r2SCAN+rVV10 gives the band of the Hf-O stretch of OH bonded to two Hf (the lower in wavenumber of 2 such; one mode per cell) at the reacting site after the step O-HfCl3* + H2O → O-HfCl2(OH)* + HCl (earlier: HfCl4 binds at O-H and loses Cl as HCl) on hydroxylated (-111) face of monoclinic-phase HfO2 with singly coordinated OH at 2.3 nm⁻² and bridging OH at 2.3 nm⁻² (1.3 nm² cell) (remark: not checked against measurements; the product may have lower forms; less sure, as it couples to atoms that were held) an infrared intensity per cell for polarization perpendicular to the surface of 15 km/mol.
r2SCAN+rVV10 gives the band of the O-H stretch of weakly hydrogen-bonded OH bonded to Si (2 modes per cell) at the reacting site after the step O-H* + HfCl4 → O-HfCl3* + HCl on Si0.5Ge0.5(100) in which the dimer Si carries OH and the dimer Ge carries H, alternating sides along the row (1.2 nm² cell) (remark: not checked against measurements; one random arrangement of the alloy; the product may have lower forms) an infrared intensity per cell for polarization perpendicular to the surface of 69 km/mol.
PBEsol gives the band of the C-H stretch of CH bonded to two C and Ru (4 modes per cell) at the reacting site before the step C5H5* → C5H4* + H* (earlier: Cp is adsorbed alone) on clean (0001) surface of ruthenium (1.0 nm² cell) (remark: not checked against measurements) an infrared intensity per cell for polarization perpendicular to the surface of 0.0 km/mol.
r2SCAN+rVV10 predicts that the band of the bend of OH bonded to two Al (the 4th highest in wavenumber of 4 such; one mode per cell) at the reacting site before the step Ru(chd)(CO)3 → Ru(chd)(CO)2* + CO (chd = 1,3-cyclohexadiene) on hydroxyl-terminated α-Al2O3(0001) (15.3 μ-OH/nm²) (1.4 nm² cell) (remark: not checked against measurements; less sure, as it couples to atoms that were held) has an infrared intensity per cell for polarization perpendicular to the surface of 4.3 km/mol.